## tetragonal HfSiO4 in I41/amd, No. 141, Al on the Si site next to Y on the Hf site (Al_Si–Y_Hf), charge -1, spin 1/2, about Cs symmetry, nucleus: O with 1 Si at 1.63 Å and 2 Hf at 2.11 to 2.29 Å, 2.73 Å from the atom with the most spin, mean of 2 alike
DD-PBE0 on HSE06 geometries results
¹⁷O hyperfine coupling (A_xx + A_yy + A_zz)/3: -6.80 MHz
A_dip(¹⁷O) (A∥ = A_iso + 2A_dip): -5.92 MHz
e²qQ/h for ¹⁷O: 2.99 MHz
Voronoi atomic spin population ρ: 0.031 electrons

## Bi on Ru's site in amorphous Ru50Ta50, mean over sites
RPBE on r2SCAN geometries results
remark: not checked against measurements; a learned potential made the glass; only 1 site gave a value; sites were chosen for an easy hop of the host's atom
jump barrier into an adjacent ruthenium vacancy: 0.44 eV

## adsorbate-free Pt(111), C atom (in C9H15Pt; bonded to 3 C and Pt) of the adsorbed product of the step Pt(MeCp)Me3 → C9H15Pt* + H* (Pt(MeCp)Me3 dissociates at a C-H bond of the ring's methyl), θ = 0.94 nm⁻²
PBEsol ΔSCF on r2SCAN+rVV10 geometries results
remark: its lab check passed, but had no case like this; the program warned about the relaxation's electronic state; the product may have lower forms
BE(C 1s) relative to the Fermi edge with single-line experimental calibration: 284.72 eV

## In-Ga-O in the amorphous phase (In:Ga at. ratio 3:1), In atom (bonded to 4 O; to 5 O without the defect; 2.33 Å from the defect) at an O vacancy (charge +2; the missing O was bonded to 3 In and 1 Ga; nearest metals Ga at 2.0 Å, In at 2.3 Å, In at 2.7 Å, In at 2.8 Å and In at 3.1 Å)
HSE06 on r2SCAN geometries results
remark: such values missed their lab check, which had only other elements; a learned potential made the glass
indium-115 quadrupolar coupling C_Q: 254 MHz

## ZrCl4 on wurtzite ZnO(0001) fluorinated with 5.6 nm⁻² bridging F, non-dissociative adsorption, θ = 0.92 nm⁻²
HSE06-D3//r2SCAN+rVV10 results
remark: not checked against measurements; the slab has an unscreened polarization field; at best metastable, as a reacted form is lower in r2SCAN+rVV10; a bond of the surface opens
electronic adsorption energy ΔE_ads, exothermic negative: -3.14 eV

## GaAs, antisite Ga on the As sublattice next to Si on the As site (Ga_As–Si_As), charge -1, Cs symmetry, local vibrational mode: the 2nd highest of 3
PBEsol at r2SCAN's lattice results
remark: the structure may be metastable in r2SCAN
harmonic vibrational frequency (64-site supercell, single k-point): 361 cm^-1

## the gas-phase protolysis SiH2(N(CH3)2)(NH2) + NH3 → SiH(N(CH3)2)(NH2)2 + H2
transition-state theory with Eckart tunneling on PW6B95-D3(BJ)//ωB97X-D3(BJ) results
remark: the same calculation in ωB97M-V missed its lab check on rates
log₁₀[k_∞(100 °C)/(cm³ molec⁻¹ s⁻¹)]: -32.4
log₁₀[k_∞(200 °C)/(cm³ molec⁻¹ s⁻¹)]: -28.8
log₁₀[k_∞(300 °C)/(cm³ molec⁻¹ s⁻¹)]: -26.3
log₁₀[k_∞(400 °C)/(cm³ molec⁻¹ s⁻¹)]: -24.5

## In-Ga-O in the amorphous phase (In:Ga at. ratio 2:1), O atom (bonded to 3 In; 3.40 Å from the defect) at an O vacancy holding one H (charge +1; as H on metal; the missing O was bonded to 2 In and 1 Ga; nearest metals Ga at 2.0 Å, In at 2.1 Å, In at 2.2 Å, In at 3.4 Å and In at 3.6 Å)
r²SCAN results
remark: not checked against measurements; a learned potential made the glass; includes a lasting rearrangement of the glass; without the cell's charged background, about 0.2 eV higher per unit of positive charge; with the core hole its sign may differ
O 1s BE shift (initial state only) vs. mean O BE of the defect-free film: -0.53 eV
initial-state O 1s core-level shift (CLS) from the same atom's binding energy in the pristine structure: 0.11 eV